[r²SCAN] InGaZnO4 (amorphous, quench rate = 270 K/ps), O atom (of a hydroxyl; neighbours Zn at 2.03 Å (which has 4 O), Zn at 2.07 Å (4 O), In at 2.33 Å (6 O); H at 0.965 Å; 0.97 Å from the defect) at interstitial H (charge +1; as a hydroxyl; nearest metals Zn at 2.6 Å, Zn at 2.6 Å, Zn at 2.7 Å, In at 2.9 Å and Ga at 3.1 Å) (remark: such values missed their lab check; a learned potential made the glass): quadrupole coupling C_Q of ¹⁷O = -6.98 MHz, field-gradient asymmetry η = 0.38